First-principles data

- NiGe, (010) film, about 10 Å thick, with Co for the outermost Ni: DFT (PBE) work function 4.6 eV
- InGaSSe (space group R3m), sheet, 1 layer: PBE+D3 (remark: doubtful) VBM depth below vacuum 5.9 eV
- tetragonal AuIn2(100) slab (space group #129), 5.3 Å film: DFT (PBE) D(E) averaged from about 0.2 eV below to about 0.2 eV above E_F 0.407 states/eV per atom
- trigonal K2TiF6 (space group #147), neutral K vacancy defect, 27-atom cell: DFT (PBE) average nearest-neighbor outward relaxation at the defect site 0.063 Å, max. displacement of host atoms 0.256 Å
- Nb2AsP (space group Imm2), (010) surface, 6.8 Å film: RPBE work function 4.5 eV
- monoclinic ScIn2Ga3N6 (space group #8): PW91 (remark: doubtful: it includes the strain energy of another functional's geometry) heat of formation -0.6 eV atom⁻¹
- orthorhombic Pt2InAs (space group #31): DFT (LDA) (remark: without LO-TO splitting) maximum zone-center phonon frequency (no LO-TO splitting) 246 1/cm
- orthorhombic MgCdHgTe3 (space group #44): DFT (r2SCAN) heat of formation -0.6 eV atom⁻¹